Calculated properties

According to PBE+D3(BJ), a sheet of Ti2CO2 in I-4m2 (2 layers) has an effective mass of electrons of 0.48 m_0. According to r²SCAN, In2Li2RbCs3Cl12 in R3m has an effective mass of electrons of 0.85 m_0. According to PBEsol, ZrGeSi4N8 in Pm has an effective mass of electrons of 0.73 m_0. According to PBE, GaIn3Cd2O8 in R-3m has an effective mass of electrons of 0.15 m_0. At the PBEsol level, Sr2HfZrO6 in P4/mbm shows an effective mass of electrons of 0.67 m_0. At the PBE level, SnZrSi2O8 in Cm shows an effective mass of electrons of 1.06 m_0. At the PBE level, ZrHf3SSe7 in Cm (remark: doubtful: the gap is so narrow that the bands may be inverted) shows an effective mass of electrons of 0.41 m_0. According to PBE, TaAlO4 in Cmmm has an effective mass of electrons of 0.87 m_0. At the PBE+D3(BJ) level, a 2D slab of ordered In0.5Ga0.5Se in P63mc (2 layers) shows an effective mass of electrons of 0.14 m_0. At the revTPSS level, a 2D slab of rhombohedral BiI3 (1 layer) shows an effective mass of electrons of 0.42 m_0. According to PBEsol, Ba2GeSe2TeS in Pm (remark: doubtful) has an effective mass of electrons of 0.36 m_0. At the r2SCAN+D3(BJ) level, Se2S in C2 shows an effective mass of electrons of 0.22 m_0. According to PBE, MgSiO3 in R32 has an effective mass of electrons of 0.38 m_0. According to PBE, Cd10SeSTe8 in Pm (remark: doubtful: it relaxed to a cell whose proportions differ from the given one's by over 8%) has an effective mass of electrons of 0.05 m_0. According to PBEsol, Li2NaN3C3O3 in Cm has an effective mass of electrons of 0.68 m_0. According to LDA, ordered AlP0.5As0.5 in R3m has an effective mass of electrons of 0.32 m_0.